Simulation summary

NbSnTe3Se in Pm, No. 6 by rev-vdW-DF2 => volume 29 Å³/atom
Mg2ZrTiN4 in P2/m, No. 10, silicon at the nitrogen position (next to 3 Mg, 1 Ti and 2 Zr), substitution level 1/16 by AM05 (remark: doubtful: it includes the strain energy of another functional's geometry) => substitution energy 7.1 eV
InSn3Se4 in P4/mmm, No. 123 by DFT-PBEsol => formation energy -0.4 eV/atom
BaCdOS in P63mc, (11-20) surface, 4.2 Å film by DFT-HSE06 => surface energy 0.5 J/m2
NiS6F2 in C2/m by rVV10 (remark: not the ground state; doubtful) => electron effective mass 3.27 m_e
CaLa5 in P4/mmm, No. 123, (110) face, 10.3 Å slab by DFT-r2SCAN => surface energy 0.7 J/m2
Pt7Ni2, (11-20) film, about 7 Å thick ({211} on the underlying cubic axes), with Pd for the outermost Pt by DFT (LDA) => work function 5.4 eV
PtIn5 in P2_1/m, No. 11 by DFT-HSE06 => density of states within about 0.4 eV of the Fermi level 0.345 states/eV per atom
Ba4Ga3Ge in Pmm2, No. 25, neutral germanium monovacancy, 32-atom supercell, elemental reference states by DFT-r2SCAN => formation energy 1.9 eV
La2Pd4GaAl3 in C222, No. 21, neutral palladium monovacancy (site 1 of 3), 30-atom supercell, elemental reference states by r²SCAN+SOC (remark: doubtful: it includes the strain energy of another functional's geometry) => formation energy 1.8 eV
LuH2O2Cl in P21/m, neutral O vacancy (site 1 of 2), 24-atom cell, from the pure elements by WC (remark: doubtful: it includes the strain energy of another functional's geometry) => formation energy 4.6 eV
CaSc4Zn5 in P4/mmm, (110) surface, 9.5 Å film by DFT-r2SCAN => work function 3.7 eV